* methylated a-SiO₂ slab modeling SiOCH, bearing 2.8 Si-CH₃ groups and 1.4 OH groups per nm², NH3 adsorbed on a full inhibitor layer of acetic acid (bound by AcOH + OH* → C2H3O2* + H2O; 0.7 per nm²), 1.45 nm² periodic slab, gas held at 10 Pa: transition-state theory on r²SCAN+rVV10 (remark: this method missed its lab check on layers' densities and losses; one patch of a glass that a learned potential made; the slab may have a lower form) log10 θ_mol,eq (fractional, non-reactive) at 250 °C -9.9